Crystal; Space group; Case; Method; Remark; Result
ScAl; Pm-3m; interstitial Al; r2SCAN + dilute-defect thermodynamics; "not checked against measurements; a host atom left its site as it relaxed; may not be converged with the cell's size; may depend on the cell's size"; low-temperature effective formation energy at exact stoichiometry 3.64 eV
CH2NC on Ni/Si-terminated NiSi(111); -; -; rev-vdW-DF2; -; "Bader net charge Q_ads -1.90 e; ΔΦ upon adsorption (1 adsorbate per 1.16 nm²) -0.32 eV; highest unscaled harmonic adsorbate frequency ω_max 3024 cm⁻¹"
gas-phase reaction InI3 + H2O → InI2(OH) + HI; -; -; r2SCAN-D4//ωB97M-V; "not checked against measurements; the saddle lies below the separated products; the barrier from the reactants' complex may be much higher"; ΔH^‡ at 298 K for one step, referenced to isolated reactants 71.8 kJ/mol
I atom loss on electron ionization of gaseous CoOI2 leaving a rearranged CoOI⁺ cation and 2 free electrons; -; -; r2SCAN-D4//ωB97X-D3(BJ); "not checked against measurements; includes a large, rough spin-orbit shift; a ground state's spin is unsure; an electronic state is unsure"; thermodynamic threshold (T = 0 K) 10.71 eV